[DFT-r2SCAN] LuFe4Ge2 (Pnnm): total magnetic moment per atom = 1.37 μB per atom
[DFT-HSE06] CuBeGaSe3 (Cm): total magnetic moment per atom = 0.00 μB per atom
[DFT-r2SCAN] YAlTeO6 (P312): total magnetic moment per atom = 0.00 μB per atom
[r2SCAN+rVV10] Sr3Te4 (C2/m): total magnetic moment per atom = 0.00 μB per atom
[DFT-r2SCAN] double perovskite Ba2ScTaO6 (Fm-3m): total magnetic moment per atom = 0.00 μB per atom
[DFT-r2SCAN] ScVO4 (Cmcm): total magnetic moment per atom = 0.00 μB per atom
[DFT-r2SCAN] Ba8Zn7Tc(CO3)8F16 (Pm) (remark: the magnetic order is undecided): total magnetic moment per atom = 0.05 μB per atom
[DFT-r2SCAN] CaPdAs (Pnma): total magnetic moment per atom = 0.00 μB per atom
[r2SCAN+rVV10] BaLa2Se4 (I-42d): total magnetic moment per atom = 0.00 μB per atom
[DFT-r2SCAN] ZrNi15Sb4 (P4/mmm): total magnetic moment per atom = 0.05 μB per atom
[r2SCAN+rVV10] HgGaSbTe (P2221): total magnetic moment per atom = 0.00 μB per atom
[r2SCAN+rVV10] AgAu3In4Te8 (P1): total magnetic moment per atom = 0.00 μB per atom
[r2SCAN+rVV10] ScB12 (Fm-3m): total magnetic moment per atom = 0.00 μB per atom
[r2SCAN+rVV10] La4In2O (I4/mmm): total magnetic moment per atom = 0.00 μB per atom
[DFT-r2SCAN] Ti2Cu3 (I4/mmm) (remark: the magnetic order is undecided): total magnetic moment per atom = 0.00 μB per atom
[r2SCAN+rVV10] YBi2Cu2O4Se2 (I4/mmm): total magnetic moment per atom = 0.00 μB per atom
[r2SCAN+rVV10] Sn4(CO3)I6·H2O (P2_1/m): total magnetic moment per atom = 0.00 μB per atom
[r2SCAN+rVV10] La3HfSb5 (P6_3/mcm): total magnetic moment per atom = 0.00 μB per atom
[DFT-r2SCAN] YTa7O19 (P-6c2): total magnetic moment per atom = 0.00 μB per atom
[DFT-HSE06] Mg2ZnAs2 (P3m1): total magnetic moment per atom = 0.00 μB per atom
[DFT (LDA)] FeSi-type PtAl: total magnetic moment per atom = 0.00 μB per atom
[r2SCAN+U] CrVW2O8 (Cmmm): total magnetic moment per atom = 0.58 μB per atom
[r2SCANh] CdAsP (I2_12_12_1): total magnetic moment per atom = 0.00 μB per atom
[DFT-r2SCAN] Ti3NbPb2C2 (P3m1): total magnetic moment per atom = 0.00 μB per atom